Simulation summary

a free-standing (111) film of 2 cation layers cut from polar orthorhombic (Pca21) HfO2, polar axis c, with 1 × (OH⁻ added on the positive face and H⁺ added on the negative face) per 45 Å² cell
functional: r2SCAN+rVV10
remark: not checked against measurements
mean bond length of OH bound to 1 cation (at the polarization's positive face): 1.97 Å
mean Bader charge of OH bound to 1 cation (at the polarization's positive face): -0.64 e